Calculations on an atomic N adsorbate on the (110)-oriented surface of tungsten [Im-3m] (step-site N bonded to 2 edge plus 1 terrace W neighbors, non-reconstructed (5 4 -1) slab, steps ∥ [1-11], 11.6 Å terraces, 8.2 Å of step per adsorbate) with PBEsol yield a height relative to the unrelaxed step edge of 1.00 Å, a Δx from the unrelaxed step edge (+x towards the lower terrace) of -0.84 Å and a closest N-W contact of 1.98 Å.